Crystal	Symmetry	Case	Theory	Result
Nb2TaMo	Pmmm, orthorhombic	on the lattice of Nb2WMo	r²SCAN	DOS near E_F (about ±0.2 eV) 1.095 states/eV per atom; ⟨v_F⟩ 5.626 10⁵ m/s
Pt5SiP	P4/mmm, tetragonal	-	r²SCAN	DOS near E_F (about ±0.2 eV) 0.388 states/eV per atom
Y2ZrInO	P4/mmm, tetragonal	-	PBEsol	DOS near E_F (about ±0.2 eV) 0.645 states/eV per atom; G_Hill 51.55 GPa; Hill Young's modulus E_H 132.4 GPa; C11 166.6 GPa; C12 45.14 GPa; C13 74.59 GPa
SrIrAl4Si2	P4/mmm, tetragonal	-	r²SCAN+SOC	DOS near E_F (about ±0.2 eV) 0.210 states/eV per atom
Ta4W2Ti3	P-3m1	-	r²SCAN	DOS near E_F (about ±0.2 eV) 1.395 states/eV per atom
ZrPt2Se4Te2	P3m1, trigonal	-	TM	DOS near E_F (about ±0.2 eV) 0.229 states/eV per atom
CaMgZn2Ga	I-4m2, tetragonal	-	rVV10	DOS near E_F (about ±0.2 eV) 0.511 states/eV per atom
NiCuTe	F-43m, cubic	at 15 GPa	TM	DOS near E_F (about ±0.2 eV) 0.423 states/eV per atom; ⟨v_F⟩ 7.163 10⁵ m/s